First-principles data

1. zinc-blende AlP (space group F-43m), interstitial Zn, charge +2, no free-carrier scattering, 1e20 defects/cm³, 300 K, relaxation-time approximation: r2SCAN + T-matrix and Boltzmann transport (remark: this method missed its lab check on dopants that give free carriers; the defect's scattering is probably a little low) phonon frequency at 50% cumulative lattice thermal conductivity 2.1 THz, MFP below which phonons contribute 50% of the lattice thermal conductivity 250 nm
2. wurtzite GaN, Ta in an interstitial position (Ta_i), charge state +3, free-carrier scattering neglected, defect concentration 1 × 10²⁰ cm⁻³, T = 300 K, RTA: HSE06 (partly with r2SCAN force constants) + T-matrix and Boltzmann transport (remark: the same calculation in r2SCAN missed its lab check on dopants that give free carriers; the defect's scattering is probably a little low; rough, as a distortion around the defect is nearly unstable) phonon frequency at 50% cumulative lattice thermal conductivity 2.7 THz, MFP below which phonons contribute 50% of the lattice thermal conductivity 66 nm
3. 4H-SiC (space group #186), Al in an interstitial position (Al_i), 4H, q = +1, n_def = 1×10²⁰ cm⁻³, T = 300 K, RTA without phonon-carrier scattering: HSE06 (partly with r2SCAN force constants) + T-matrix and Boltzmann transport (remark: the same calculation in r2SCAN missed its lab check on dopants that give free carriers; the defect's scattering is probably a little low; from a small supercell, whose images affect the defect strongly) phonon frequency at 50% cumulative lattice thermal conductivity 2.6 THz, MFP below which phonons contribute 50% of the lattice thermal conductivity 1800 nm
4. zinc-blende BAs, Co in an interstitial position (Co_i), defect charge +1, spin moment 2 μ_B, concentration 1·10²⁰ cm⁻³, RTA solution at T = 300 K, neglecting scattering by free electrons and holes: HSE06 (partly with r2SCAN force constants) + T-matrix and Boltzmann transport (remark: the same calculation in r2SCAN missed its lab check on dopants that give free carriers; leaves out scattering by the defect's spin or reorientation; from a small supercell, whose images affect the defect strongly) phonon frequency at 50% cumulative lattice thermal conductivity 2.6 THz, MFP below which phonons contribute 50% of the lattice thermal conductivity 540 nm
5. α-Al2O3, Fe in an interstitial position (Fe_i), charge state 0, 2 unpaired spins, defect concentration 1e20 cm⁻³, at 300 K in the relaxation time approximation: HSE06 (partly with r2SCAN force constants) + T-matrix and Boltzmann transport (remark: the same calculation in r2SCAN missed its lab check; leaves out scattering by the defect's spin or reorientation; may not be converged in the phonon mesh) phonon frequency at 50% cumulative lattice thermal conductivity 4.5 THz, MFP below which phonons contribute 50% of the lattice thermal conductivity 36 nm
6. bixbyite In2O3, substitutional B impurity at the In site (BIn), C2 In site, charge state +2, B displaced off the site, carrier scattering excluded, 1×10^20 cm^-3 defects, T = 300 K, relaxation-time approximation: r2SCAN + T-matrix and Boltzmann transport (remark: this method missed its lab check on dopants that give free carriers; the defect's scattering is probably a little low) phonon frequency at 50% cumulative lattice thermal conductivity 1.2 THz, MFP below which phonons contribute 50% of the lattice thermal conductivity 180 nm
7. monoclinic HfO2, substitutional P impurity at the O site (PO), 3-fold O site, q = +1, relaxed to an off-site P_i–V_O-like geometry, no phonon–carrier scattering, defect density 1e20 cm⁻³, BTE-RTA at 300 K: HSE06 (partly with r2SCAN force constants) + T-matrix and Boltzmann transport (remark: the same calculation in r2SCAN missed its lab check on dopants that give free carriers; the defect's scattering is probably a little low; the host's anharmonic force constants fit less well than usual) phonon frequency at 50% cumulative lattice thermal conductivity 2.1 THz, MFP below which phonons contribute 50% of the lattice thermal conductivity 37 nm
8. β-Ga2O3 (space group C2/m), Cr on Ga's site, octahedral Ga site, charge +1, 2 unpaired electrons, no free-carrier scattering, 1e20 defects/cm³, 300 K, relaxation-time approximation: r2SCAN + T-matrix and Boltzmann transport (remark: this method missed its lab check on dopants that give free carriers; the defect's scattering is probably a little low; leaves out scattering by the defect's spin or reorientation; the change in the bonds probably reaches beyond the atoms calculated) phonon frequency at 50% cumulative lattice thermal conductivity 2.2 THz, MFP below which phonons contribute 50% of the lattice thermal conductivity 81 nm
9. sphalerite ZnTe, substitutional Sb impurity at the Te site (SbTe), charge state -1, free-carrier scattering neglected, defect concentration 1 × 10²⁰ cm⁻³, T = 300 K, RTA: PBEsol (partly with r2SCAN force constants) + T-matrix and Boltzmann transport (remark: the same calculation in r2SCAN missed its lab check on dopants that give free carriers; the defect's scattering is probably a little low; the change in the bonds probably reaches beyond the atoms calculated) phonon frequency at 50% cumulative lattice thermal conductivity 0.90 THz, MFP below which phonons contribute 50% of the lattice thermal conductivity 590 nm
10. MgO (space group #225), Na in an interstitial position (Na_i), charge state +1, free-carrier scattering neglected, defect concentration 1 × 10²⁰ cm⁻³, T = 300 K, RTA: HSE06 (partly with r2SCAN force constants) + T-matrix and Boltzmann transport (remark: the same calculation in r2SCAN missed its lab check on dopants that give free carriers; the defect's scattering is probably a little low; may not be converged in the phonon mesh) phonon frequency at 50% cumulative lattice thermal conductivity 6.3 THz, MFP below which phonons contribute 50% of the lattice thermal conductivity 26 nm
11. C (space group Fd-3m), La on C's site, neutral, 1 unpaired electron, 1e20 defects/cm³, 300 K, relaxation-time approximation: PBEsol (partly with r2SCAN force constants) + T-matrix and Boltzmann transport (remark: the same calculation in r2SCAN missed its lab check; leaves out scattering by the defect's spin or reorientation; rough, as its electronic state depends on the k-points; the force constants are rough; sensitive to a small gap between the defect's levels) phonon frequency at 50% cumulative lattice thermal conductivity 12 THz, MFP below which phonons contribute 50% of the lattice thermal conductivity 120 nm
12. diamond-cubic Ge (space group Fd-3m), interstitial P, charge -1, no free-carrier scattering, 1e20 defects/cm³, 300 K, relaxation-time approximation: PBEsol (partly with r2SCAN force constants) + T-matrix and Boltzmann transport (remark: the same calculation in r2SCAN missed its lab check on dopants that give free carriers; rough, as its electronic state depends on the k-points; the host's gap nearly or wholly closes in this functional; rough, as an atom is too loosely held to be harmonic; sensitive to a small gap between the defect's levels) phonon frequency at 50% cumulative lattice thermal conductivity 0.89 THz, MFP below which phonons contribute 50% of the lattice thermal conductivity 240 nm
13. zinc-blende Ge0.5Si0.5 (space group #216), substitutional Ir impurity at the Ge site (IrGe), ordered structure, neutral charge state, 2S = 1, defect density 1×10²⁰ cm⁻³, 300 K, relaxation-time approximation: r2SCAN + T-matrix and Boltzmann transport (remark: this method missed its lab check; leaves out scattering by the defect's spin or reorientation; the real, disordered material conducts heat much less well) phonon frequency at 50% cumulative lattice thermal conductivity 2.4 THz, MFP below which phonons contribute 50% of the lattice thermal conductivity 80 nm
14. monoclinic ZrO2, Ni in an interstitial position (Ni_i), charge state +2, free-carrier scattering neglected, defect concentration 1 × 10²⁰ cm⁻³, T = 300 K, RTA: r2SCAN + T-matrix and Boltzmann transport (remark: this method missed its lab check on dopants that give free carriers; the defect's scattering is probably a little low; the host's anharmonic force constants fit less well than usual) phonon frequency at 50% cumulative lattice thermal conductivity 2.7 THz, MFP below which phonons contribute 50% of the lattice thermal conductivity 26 nm
15. c-Si, Mn on a lattice site (MnSi), defect charge +1, spin moment 2 μ_B, concentration 1·10²⁰ cm⁻³, RTA solution at T = 300 K, neglecting scattering by free electrons and holes: PBEsol (partly with r2SCAN force constants) + T-matrix and Boltzmann transport (remark: the same calculation in r2SCAN missed its lab check on dopants that give free carriers; leaves out scattering by the defect's spin or reorientation; from a small supercell, whose images affect the defect strongly; sensitive to a small gap between the defect's levels) phonon frequency at 50% cumulative lattice thermal conductivity 1.4 THz, MFP below which phonons contribute 50% of the lattice thermal conductivity 1600 nm
16. ZB InP, substitutional K impurity at the In site (KIn), 1E20 defects/cm3 of charge -2, K relaxes away from the ideal site, no phonon scattering by carriers, single-mode RTA, 300 K: r2SCAN + T-matrix and Boltzmann transport (remark: this method missed its lab check on dopants that give free carriers; the defect's scattering is probably a little low) phonon frequency at 50% cumulative lattice thermal conductivity 0.76 THz, MFP below which phonons contribute 50% of the lattice thermal conductivity 600 nm
17. rutile SnO2 (space group P42/mnm), C on O's site, charge -1, 1 unpaired electron, no free-carrier scattering, 1e20 defects/cm³, 300 K, relaxation-time approximation: HSE06 (partly with r2SCAN force constants) + T-matrix and Boltzmann transport (remark: the same calculation in r2SCAN missed its lab check on dopants that give free carriers; the defect's scattering is probably a little low; leaves out scattering by the defect's spin or reorientation) phonon frequency at 50% cumulative lattice thermal conductivity 2.9 THz, MFP below which phonons contribute 50% of the lattice thermal conductivity 84 nm